DFT results

r²SCAN+rVV10 gives the band of the antisymmetric deformation of CH3 bonded to O (6 modes per cell) at the reacting site after the step O-H* + Si(nPr)(OMe)3 → O-Si(OMe)3* + C3H8 on low-cristobalite SiO2(101) (single-silanol coverage: 4.9 nm⁻²) (1.6 nm² supercell) (remark: such values missed their lab check in r2SCAN+rVV10; the product may have lower forms) an ω_harm (intensity-weighted mean) of 1488 cm⁻¹ and a harmonic vibrational frequency upon H-to-D isotopic substitution of 1072 cm⁻¹.